Calculated properties

Calculations on interstitial H next to interstitial O in monoclinic HfO2 (P21/c) (charge 0, spin 1/2, about C1 symmetry, nucleus: H with 1 O at 0.97 Å and 1 Hf at 2.52 Å, part of the defect, 2.28 Å from the atom with the most spin) with r2SCAN on HSE06 geometries (remark: this charge is never the stable one) yield an isotropic component of the ¹H hyperfine tensor of -19.2 MHz, a ¹H anisotropic hyperfine constant b (A∥ = a + 2b) of 14.0 MHz and a local spin population from Voronoi analysis of 0.003 electrons. Calculations on a pair made of a silicon-on-aluminum substitution and a hydrogen interstitial (Si_{Al}–H_{i}) in alpha-Al2O3 (charge -1, spin 1/2, about C3 symmetry, nucleus: H with 1 Si at 1.41 Å and 1 Al at 1.77 Å, part of the defect, 1.41 Å from the atom with the most spin) with HSE yield an isotropic component of the ¹H hyperfine tensor of 12.6 MHz, a ¹H anisotropic hyperfine constant b (A∥ = a + 2b) of 4.60 MHz, a local spin population from Voronoi analysis of 0.005 electrons and a s-orbital spin population in the atom's PAW sphere of 0.003 electrons. With r2SCAN on HSE06 geometries, we obtain for a hydrogen interstitial (H_{i}) in diamond cubic Si (Fd-3m) (charge 0, spin 1/2, about D3d symmetry, nucleus: H with 2 Si at 1.62 Å, part of the defect, 1.62 Å from the atom with the most spin) (remark: this charge is never the stable one; probably depends on the cell's size) an isotropic component of the ¹H hyperfine tensor of -48.9 MHz, a ¹H anisotropic hyperfine constant b (A∥ = a + 2b) of 10.6 MHz and a local spin population from Voronoi analysis of 0.063 electrons. Calculations on a hydrogen interstitial (H_{i}) in 3C-SiC (3C polytype, charge 0, spin 1/2, about Cs symmetry, nucleus: H with 1 C at 1.08 Å and 1 Si at 1.66 Å, part of the defect, 1.66 Å from the atom with the most spin) with r2SCAN on HSE06 geometries (remark: this charge is never the stable one; the cell is far too small for this state) yield an isotropic component of the ¹H hyperfine tensor of -6.72 MHz, a ¹H anisotropic hyperfine constant b (A∥ = a + 2b) of 4.91 MHz and a local spin population from Voronoi analysis of 0.018 electrons.